DFT results

- ZnEt2 adsorbed on β-Si3N4(0001) with 6.0 F and 6.0 NH per nm², coverage 0.67 per nm², intact: rev-vdW-DF2//r2SCAN+rVV10 (remark: not checked against measurements) adsorption energy (negative if bound) -0.43 eV
- ZrBr4 adsorbed on hydroxylated α-Al2O3(0001), with 15.3 bridging OH per nm², coverage 0.73 per nm², intact: ωB97M-V//r2SCAN+rVV10 (remark: not checked against measurements) adsorption energy (negative if bound) -2.99 eV
- RuO4 adsorbed at the bare (001) face of β-Mo2N, coverage 0.69 per nm², intact: vdW-DF2 (remark: the same calculation in r2SCAN+rVV10 missed its lab check; partly dissociated, with a bond stretched by over 18%; the surface is metastable, as it has a lower form) adsorption energy (negative if bound) -8.18 eV
- SiI3CH3 adsorbed on Si-terminated ZrSi2(021) (axes c < a < b): optB88-vdW//rev-vdW-DF2 (remark: the same calculation in rev-vdW-DF2 missed its lab check) adsorption energy (negative if bound) -0.87 eV, formation energy (against CH4(g), SiH4(g), HI(g) and H2(g)) -2.88 eV
- PhSH adsorbed on bare monoclinic WO3(001), coverage 0.92 per nm², intact: rev-vdW-DF2//r2SCAN+rVV10 (remark: not checked against measurements) adsorption energy (negative if bound) -0.92 eV
- TaCp(CO)4 adsorbed on Si-terminated TaSi2(10-12): RPBE//rev-vdW-DF2 (remark: the same calculation in rev-vdW-DF2 missed its lab check; the surface itself rearranges) adsorption energy (negative if bound) 1.15 eV, formation energy (against Ta(s), CH4(g), H2O(g) and H2(g)) 15.15 eV
- AlMe2Cl adsorbed on α-cristobalite SiO2(101) with 4.9 Si-H per nm², coverage 0.61 per nm², intact: RPA+rSE@PBEsol//r2SCAN+rVV10 (remark: not checked against measurements; counts from the monomer, though the vapour can be largely dimers) adsorption energy (negative if bound) -0.67 eV
- Si(CH3)3(N(C(CH3)(NCH(CH3)2))(CH(CH3)2)) adsorbed on Co(0001): optB88-vdW//rev-vdW-DF2 (remark: the same calculation in rev-vdW-DF2 missed its lab check) adsorption energy (negative if bound) -1.19 eV, formation energy (against CH4(g), NH3(g), SiH4(g) and H2(g)) 5.91 eV